First-principles data

Q: What does PBEsol give for LaLuO3 (P-6m2)?
A: The elastic constant C44 is 32.17 GPa, the Poisson's ratio (Hill average) is 0.341, the longitudinal speed of sound in a polycrystal is 5.169 km/s, the transverse speed of sound in a polycrystal is 2.540 km/s and the elastic Debye temperature is 314.7 K.

Q: What does TASK give for Ni on the In site in hexagonal InGaO3 (#194) (1 in 6)?
A: The net spin moment of the cell is 1 μB and the largest spin moment on one atom is 1.004 μB.

Task: estimate the N12 result for Na3AgTe4O14 (#12) (remark: doubtful: it includes the strain energy of another functional's geometry).
Answer: energy of mixing from Ag2Te2O7 and Na2Te2O7 in the Imma structure -1.821 meV/atom

Q: What does PBEsol+SOC give for HfTaV (#156)?
A: The magnetic moment is 0.14 μB/atom.

Task: estimate the HSE06 result for the neutral Np vacancy in BaNpP2O8 (#15) (48-atom cell).
Answer: theoretical gap between filled and empty levels 1.381 eV, net spin moment of the cell 5 μB and largest spin moment on one atom 2.181 μB

Q: What does r²SCAN+rVV10+SOC give for the (001) surface plane of YWN3 (#63) (12.0 Å film)?
A: The ionization potential is 6.65 eV.

Q: What does HSE06 give for the (10-10) surface plane of IrRh2Pt (#166) (7.8 Å film) (remark: doubtful: it includes the strain energy of another functional's geometry)?
A: The surface energy is 2.59 J/m2.

Q: What does r²SCAN+D4 give for a neutral In vacancy (site 3 of 8) in In8P3As5 (R3m) (48-atom cell) (remark: doubtful: the moment doesn't fit the electron count, so bands are partly filled on this k-mesh)?
A: The net spin moment of the cell is 2.111 μB and the largest spin moment on one atom is 0.409 μB.